Computed values

Crystal, Symmetry, Theory, Calculated smallest direct gap [eV]
Zn2BeMgSe4, I-42m, rMS-RPBEl, 2.397